DFT results

transition-state theory on rev-vdW-DF2//r²SCAN+rVV10 (no better than guessing on published processes) run on Si(110):H (one H per topmost Si atom) versus amorphous SiO2, 4.1 OH/nm², initial uptake of RuO4 with no inhibitor, partial pressure of the precursor: 10 Pa (remark: this method missed its lab check on sticking probabilities; first steps on ideal surfaces, not a film's selectivity; one patch of a glass that a learned potential made; the limits are for a further step that takes 1 s or no time; the slab has a lower form; this approach missed its lab check on selectivity; uptake on H-terminated Si(110) may be too low) finished: lower limit of the decimal logarithm of the uptake rate on H-passivated Si(110) relative to that on SiO2 at 150 °C = 10.7, lower limit of the decimal logarithm of the uptake rate on H-passivated Si(110) relative to that on SiO2 at 250 °C = 8.9, lower limit of the decimal logarithm of the uptake rate on H-passivated Si(110) relative to that on SiO2 at 350 °C = 7.7, upper estimate of the decadic logarithm of the uptake-rate ratio of H-terminated Si(110) to SiO2 at 150 °C = 23.2, upper estimate of the decadic logarithm of the uptake-rate ratio of H-terminated Si(110) to SiO2 at 250 °C = 21.3, upper estimate of the decadic logarithm of the uptake-rate ratio of H-terminated Si(110) to SiO2 at 350 °C = 20.0